Simulation summary

SrZrPd2 [P4/mmm] (-1% biaxial strain in the (001) plane) was studied in PBEsol, where its density of states within about 0.2 eV of the Fermi level equals 0.663 states/eV per atom, its mean Fermi velocity equals 4.055 10⁵ m/s, its energy relative to the unstrained cell equals 1.980 meV/atom and its mean in-plane stress, positive in tension equals -1.442 GPa. BaCaMgTe<sub>3</sub> [Cmcm, No. 63] was studied in r²SCAN+D3(BJ)-ATM, where its calculated band gap equals 1.93 eV. Within PBEsol, SrCO<sub>3</sub> [Imm2, No. 44] is found to have a mean electron mass of 0.60 electron masses. CsAgPo [P4/nmm, No. 129] (+3% biaxial strain in the (001) plane) was studied in LDA, where its calculated band gap equals 0.37 eV. Within r²SCAN, Y2NiMg [P4/mmm] (on the lattice of Y2NiZn) (remark: doubtful) is found to have a resistivity at 300 K of 24.8 μΩ cm. Within r²SCAN, awaruite (Ni<sub>3</sub>Fe) (-3% uniaxial strain along [110]) is found to have a calculated band gap of 0.00 eV. Within EAM (force field), Pt<sub>3</sub>Cu<sub>2</sub> [R-3m, No. 166] (at 8 GPa) is found to have a volume of 12.9 Å³ per atom. Within LDA, SrSnTe<sub>2</sub> [R-3m, No. 166] is found to have a mean electron mass of 0.18 electron masses.